## ZrAt2Br in Cmcm
r2SCAN+rVV10 results
absorption of a small sphere in water (400 to 700 nm): 4.4 μm²/μm³
absorption of a small sphere in water (700 to 1350 nm): 9.3 μm²/μm³

## orthorhombic copper chromium zirconium sulfide CuCrZrS4 in Imma, orthorhombic
r²SCAN results
electron mass (along b): 0.20 m_e
electron mass (along a): 0.36 m_e
electron mass (along c): 0.52 m_e

## monoclinic Ta2Pd5Pt5 intermetallic in C2/m, monoclinic
r²SCAN results
plasma frequency: 2.88 eV
rms Fermi velocity: 3.22 ×10⁵ m/s
resistivity times mean free path: 21.1 ×10⁻¹⁶ Ω m²
lowest plasma frequency: 2.67 eV
highest plasma frequency: 3.13 eV
resistivity times mean free path along best axis: 18.0 ×10⁻¹⁶ Ω m²

## tetragonal yttrium iron gold carbide Y2FeAuC in P4/mmm, tetragonal
r²SCAN results
resistivity times mean free path along worst axis: 24.8 ×10⁻¹⁶ Ω m²